formula  space group  system  functional  Sn IS vs. CaSnO3 or SnO2 [mm/s]  QS(Sn) [mm/s]
TiNbVSn  F-43m  119Sn Mössbauer spectrum  r2SCAN  1.36  0.00